First-principles data

otherwise clean Si(001)-2×1, reaction SiH2Cl* → SiHCl* + H* (decomposition of an adsorbed fragment; the group's H moves to a surface Si atom that is three or more bonds from its site, and its Si atom bonds to a surface Si atom that is two bonds from its site) at the two atoms of one dimer (Ge-SiH2Cl and Ge-Cl), 2.36 nm² cell by RPBE//r2SCAN+rVV10 (remark: not checked against measurements; other bonds change too) → reaction energy -0.68 eV
AlCl2I(a) → AlCl2(a) + I(a) on IrAl(110)-Al/Ir by rev-vdW-DF2 (remark: this method puts whole depositions too far uphill) → reaction energy (each species adsorbed separately) -0.26 eV
*SiH2Br2 → *SiHBr2 + *H on Mo3Si(110) (Si-terminated) by rev-vdW-DF2 (remark: not checked against measurements) → reaction energy (each species adsorbed separately) 0.09 eV
Al(C2H5)2I* → Al(C2H5)2* + I* on the Al-terminated θ-CuAl2(001) surface by rev-vdW-DF2 (remark: this method puts whole depositions too far uphill) → reaction energy (each species adsorbed separately) 0.19 eV
chlorinated monoclinic HfO2(-111) slab with a terminal Cl density of 2.3 nm⁻² and a bridging Cl density of 6.9 nm⁻², reaction Cl* + SiMe3(NMe2) → NMe2* + SiMe3Cl (SiMe3(NMe2) = (dimethylamino)trimethylsilane), 1.31 nm² cell by r2SCAN+rVV10 (remark: not checked against measurements; includes the strain of a crowded layer) → reaction energy (from the separated reactants to the adsorbed products) 0.17 eV, reaction energy (from the separated reactants to the separated products) 0.55 eV, desorption energy of the gaseous product 0.38 eV
amorphous SiO2 with a methylated surface, used as a model of SiOCH, having 2.8 Si-CH3 and 1.4 OH per square nanometer, reaction O-H* + RuCpEt(CO)2 → O-Ru(C5H5)(CO)2* + C2H6 (RuCpEt(CO)2 = dicarbonyl(cyclopentadienyl)(ethyl)ruthenium) at a full inhibitor layer of (dimethylamino)trimethylsilane (bound by SiMe3(NMe2) + H* → SiC3H9* + C2H7N; 0.7 per nm²), 1.45 nm² cell by ωB97M-V//r2SCAN+rVV10 (remark: not checked against measurements; one patch of a glass that a learned potential made; the slab may have a lower form) → reaction energy (from the separated reactants to the adsorbed products) -0.12 eV, reaction energy (from the separated reactants to the separated products) 0.20 eV
the reaction SiBr3CH3* → SiBr3* + CH3* on W(110) by rev-vdW-DF2 (remark: not checked against measurements) → reaction energy (each species adsorbed separately) -1.71 eV
hydrogenated amorphous silicon carbide (SiC:H) with 42% H (modelled as Si40C44H60), reaction Si-C + HF → Si-F + H-C of one molecule with one Si-C bond, at one 1.89 Å bond picked as typical, with the attacked Si bonded to 4 C, and the leaving C to 2 H and 2 Si at angles of 105°, 107° and 115° to the bond by PBE0-D3(BJ) on r2SCAN+rVV10 geometries (remark: the same calculation in r2SCAN+rVV10 missed its lab check on reaction energies; the glass is a bond-switching model) → reaction energy (from the free gas and the empty glass, negative if favourable) 0.28 eV
H/O/TiN(111) with a full O layer on the next-layer N sites and an H:O ratio of 1:3, H sitting on O, reaction O-H* + Mo(MeCp)(CO)2(NO) → O-Mo(CO)2(NO)* + MeCpH (Mo(MeCp)(CO)2(NO) = dicarbonyl(methylcyclopentadienyl)(nitrosyl)molybdenum), 0.93 nm² cell by RPBE//r2SCAN+rVV10 (remark: not checked against measurements) → reaction energy (from the separated reactants to the separated products) 0.30 eV
dissociation of adsorbed NO into adsorbed N and O on Si-terminated CoSi2(111) by rev-vdW-DF2 (remark: not checked against measurements; the surface itself rearranges) → reaction energy (each species adsorbed separately) -1.36 eV
the reaction SiI3OCH(CH2N(CH3)2)(CH3)* → SiI2OCH(CH2N(CH3)2)(CH3)* + I* on Si-terminated NiSi2(111) by rev-vdW-DF2 (remark: not checked against measurements) → reaction energy (each species adsorbed separately) -1.19 eV
pristine Mo(110), reaction C5H13O2Si* + H2O → C5H14O2Si + OH* at a full inhibitor layer of trimethoxy(propyl)silane (bound by Si(nPr)(OMe)3 → SiC5H13O2* + CH2O* + ½ H2; 2.0 per nm²), 1.54 nm² cell by r2SCAN+rVV10 (remark: this method missed its lab check on layers' densities and losses; other bonds change too) → reaction energy (from the separated reactants to the adsorbed products) -0.89 eV, reaction energy (from the separated reactants to the separated products) 0.65 eV, desorption energy of the gaseous product 1.54 eV